Within r2SCAN meta-GGA, tetragonal Nb2Pt9Zn (space group P4/mmm) is found to have a bulk modulus of 252 GPa.
monoclinic O4PbSe (space group P21/c) was studied in r2SCAN meta-GGA, where its bulk modulus equals 57 GPa.